Calculations on AgInP2Se5S (P1) with evGW0@r²SCAN yield a computed band gap E_g of 1.89 eV.

With vdW-DF3-opt1, we obtain for SiSSe (C2/m) (under biaxial strain of -4.5% in the (001) plane) (remark: doubtful: it relaxed to a cell whose proportions differ from the given one's by over 8%) a volume per atom of 23.5 Å³/atom.

Calculations on Hf2Ti2O (hafnium titanium oxide) (P4/mmm) with LAK yield a formation energy per atom of -1.08 eV/atom.

Calculations on Ca2YN2 (calcium yttrium nitride) (C2/m) with hybrid DFT (HSE06) yield an electronic density of states near the Fermi level (within about 0.4 eV) of 0.124 states/eV per atom.

Calculations on SiO2 (C2221) (+1.2% shear strain between [100] and [010]) with non-SCC DFTB (tight binding) yield a strain energy of 0.143 meV atom⁻¹ and a shearing stress of 0.277 GPa.

Calculations on CaPdRuSi2 (calcium palladium ruthenium silicide) (I-4m2) with MACE-MPA-0 (machine-learned potential) yield a volume per atom of 17.1 Å³/atom.

Calculations on BeNbOsGa intermetallic (F-43m) with LAK yield a directionally averaged hole effective mass (harmonic mean) of 0.355 m₀.

With DFT (LDA), we obtain for Ag2GaBO4 (I-4) (under biaxial strain of +1.5% in the (001) plane) a volume per atom of 10.8 Å³/atom.

Calculations on Mo4N3 (molybdenum nitride) (I4/mmm) (constrained to the Nb4N3 lattice) with DFT (r2SCAN) yield an electronic density of states near the Fermi level (within about 0.2 eV) of 1.004 states/eV per atom.

With EAM (force field), we obtain for Cu5Pd intermetallic (R32) a lowest zone-center optical phonon frequency (negative if imaginary) of 73.54 cm⁻¹.

Calculations on TiCr2Mn intermetallic (F-43m) with DFT (PBEsol) (remark: without LO-TO splitting) yield a top zone-centre optical mode of 327 cm⁻¹.

Calculations on Li6YLuAs4 (C2/m) (+3% biaxial strain in the (100) plane) with DFT (r2SCAN) yield a volume per atom of 18.0 Å³/atom.

With r²SCAN+D3(BJ), we obtain for Hf2ZrS2Se2Te2 (C2/m) a ρ of 6.363 g/cm3, a mean nearest-neighbor separation of 2.648 Å, a unit-cell parameter a of 14.96 Å, a lattice constant b of 3.762 Å, a cell length c of 8.971 Å and a lattice parameter β (conventional cell) of 106.9 °.

Calculations on BaIn2Te2Se2 (C2) with DFT (LDA) yield a directionally averaged hole effective mass (harmonic mean) of 0.773 m₀ and a largest normal-mode wavenumber at the simulation cell's Brillouin-zone center of 223.3 cm⁻¹.

Calculations on YAuCu intermetallic (I4mm) with HSE12s yield an electronic density of states near the Fermi level (within about 0.2 eV) of 0.319 states/eV per atom and an average v_F of 6.793 10⁵ m/s.

Calculations on Sc2Pd2AgAu intermetallic (Amm2) with PET-MAD-S 1.6 (machine-learned potential) yield a volume per atom of 17.6 Å³/atom.